Computed values

DFT (r2SCAN) predicts that Y$_2$Cu$_2$BeSi$_3$ (space group Amm2, no. 38) has a bulk modulus of 113 GPa.
r²SCAN+rVV10 predicts that Y(OH)2F (space group P21/m) has a density of 4.17 g/cm³, an energy above competing phases of -8 meV/atom and a cohesive energy of 5.30 eV/atom.
hybrid DFT (HSE06) gives LuAlO$_3$ (LuAP) (space group C2/m, no. 12) a calculated band gap of 5.7 eV.
DFT (r2SCAN) gives NaGaSn$_2$ (space group C222$_1$, no. 20) a volume of 27 Å³ per atom.